Compound & Case & Method & Remark & Result \\
\hline
amorphous Ga-Zn mixed oxide with a molar Ga-to-Zn ratio of 1:5 & Zn atom (with a share of the trapped electrons; neighbours O at 1.87 Å; nearest metal Zn at 2.45 Å; 3.75 Å from the defect) at an O vacancy holding one H (charge -1; as H on metal; the missing O was bonded to 2 Ga and 1 Zn; nearest metals Ga at 1.6 Å, Zn at 2.0 Å, Ga at 2.9 Å, Zn at 3.0 Å and Zn at 3.3 Å) & r2SCAN meta-GGA & such values missed their lab check; a learned potential made the glass; metals trap two of the electrons, and in HSE06 such forms are almost never as stable as charge +1 & ⁶⁷Zn quadrupole coupling C_Q (eQV_zz/h) -50.8 MHz; electric-field-gradient (EFG) asymmetry η 0.10 \\
amorphous In-Zn mixed oxide with a molar In-to-Zn ratio of 1:5 & Zn atom (bonded to 4 O; 2.57 Å from the defect) at interstitial H (charge +1; as a hydroxyl; nearest metals Zn at 2.4 Å, Zn at 2.4 Å, Zn at 2.6 Å, Zn at 2.6 Å and In at 2.7 Å) & HSE06 on r2SCAN geometries & such values missed their lab check; a learned potential made the glass & ⁶⁷Zn quadrupole coupling C_Q (eQV_zz/h) -9.8 MHz \\
amorphous Ga-Zn mixed oxide with a molar Ga-to-Zn ratio of 1:1 & Zn atom (bonded to 4 O; 3.31 Å from the defect) at interstitial H (charge -1; as H on metal; nearest metals Zn at 1.6 Å, Ga at 2.1 Å, Ga at 2.4 Å, Zn at 3.0 Å and Zn at 3.1 Å) & LAK on r2SCAN geometries & such values missed their lab check; a learned potential made the glass; usually not the lowest form at this charge & ⁶⁷Zn quadrupole coupling C_Q (eQV_zz/h) -15.8 MHz \\
amorphous Ga-Zn oxide (Ga:Zn = 1:2) & Zn atom (bonded to 4 O; 2.47 Å from the defect) at interstitial H (charge -1; as H on metal; nearest metals Zn at 1.6 Å, Zn at 1.7 Å, Zn at 2.3 Å, Zn at 2.5 Å and Ga at 2.9 Å) & r2SCAN meta-GGA & such values missed their lab check; a learned potential made the glass; usually not the lowest form at this charge & ⁶⁷Zn quadrupole coupling C_Q (eQV_zz/h) -14.7 MHz; electric-field-gradient (EFG) asymmetry η 0.22 \\
amorphous In-Zn oxide (In:Zn = 1:2) & Zn atom (bonded to 4 O at 1.89 to 2.03 Å) (the higher in coupling of 2 such), defect-free, quenched sample 7 & r2SCAN meta-GGA & such values missed their lab check; a learned potential made the glass; the sign means little, as η is near 1 & ⁶⁷Zn quadrupole coupling C_Q (eQV_zz/h) 16.9 MHz; electric-field-gradient (EFG) asymmetry η 0.99 \\
amorphous In-Zn mixed oxide with a molar In-to-Zn ratio of 1:3 & Zn atom (bonded to 4 O at 1.95 to 2.00 Å) (the lower in coupling of 2 such), pristine, quenched model 7 & r2SCAN meta-GGA & such values missed their lab check; a learned potential made the glass & ⁶⁷Zn quadrupole coupling C_Q (eQV_zz/h) -6.6 MHz; electric-field-gradient (EFG) asymmetry η 0.27 \\
amorphous In-Zn mixed oxide with a molar In-to-Zn ratio of 2:1 & Zn atom (bonded to 5 O; 3.94 Å from the defect) at an O vacancy with one H 4.4 Å away (charge -1; as H on metal; the missing O was bonded to 2 In and 2 Zn; the metals nearest to the vacant site are In at 1.8 Å, In at 2.0 Å, Zn at 2.2 Å, Zn at 3.2 Å and In at 3.5 Å) & LAK on r2SCAN geometries & such values missed their lab check; a learned potential made the glass; the structure isn't a minimum in HSE06; it may ionize in a larger cell; metals trap two of the electrons, and in HSE06 such forms are almost never as stable as charge +1 & ⁶⁷Zn quadrupole coupling C_Q (eQV_zz/h) -20.0 MHz \\
a-InGaZnO (In:Ga:Zn = 1:1:4) & Zn atom (bonded to 4 O; 3.60 Å from the defect) at interstitial H (charge +1; as a hydroxyl; nearest metals Zn at 2.4 Å, Zn at 2.4 Å, Zn at 2.5 Å, Zn at 2.7 Å and In at 2.7 Å) & r2SCAN meta-GGA & such values missed their lab check; a learned potential made the glass; the sign means little, as η is near 1 & ⁶⁷Zn quadrupole coupling C_Q (eQV_zz/h) 14.5 MHz; electric-field-gradient (EFG) asymmetry η 0.99 \\
a-InGaZnO (In:Ga:Zn = 1:1:2) & Zn atom (bonded to 5 O; to 4 O without the defect; 1.85 Å from the defect) at an O vacancy (charge +2; the missing O was bonded to 2 In and 2 Zn; nearest metals Zn at 1.8 Å, In at 2.3 Å, In at 2.3 Å, Zn at 2.8 Å and Ga at 3.3 Å) & LAK on r2SCAN geometries & such values missed their lab check; a learned potential made the glass & ⁶⁷Zn quadrupole coupling C_Q (eQV_zz/h) -17.9 MHz \\
a-InGaZnO (In:Ga:Zn = 2:1:3) & Zn atom (bonded to 4 O; 2.71 Å from the defect) at an O vacancy holding two H (charge +2; as one H on metal and a hydroxyl; the missing O was bonded to 3 In and 1 Zn; nearest metals In at 2.1 Å, In at 2.1 Å, Zn at 2.5 Å, In at 2.6 Å and Zn at 3.2 Å) & HSE06 on r2SCAN geometries & such values missed their lab check; a learned potential made the glass & ⁶⁷Zn quadrupole coupling C_Q (eQV_zz/h) 27.5 MHz \\
a-InGaZnO (In:Ga:Zn = 5:1:6) & Zn atom (bonded to 4 O at 1.89 to 2.07 Å), pristine, quenched model 7 & HSE06 on r2SCAN geometries & such values missed their lab check; a learned potential made the glass & ⁶⁷Zn quadrupole coupling C_Q (eQV_zz/h) -18.1 MHz \\
low-density a-InGaZnO$_{4}$ model with ρ = 5.53 g·cm⁻³ & Zn atom (bonded to 4 O; to 5 O without the defect; 3.52 Å from the defect) at two interstitial H from a split H2 (charge 0; as one H on metal and a hydroxyl; the metals nearest to either H are Zn at 1.7 Å, Zn at 1.7 Å, Zn at 2.3 Å, Ga at 2.4 Å and Ga at 2.6 Å) & r2SCAN meta-GGA & such values missed their lab check; a learned potential made the glass & ⁶⁷Zn quadrupole coupling C_Q (eQV_zz/h) -22.4 MHz; electric-field-gradient (EFG) asymmetry η 0.68 \\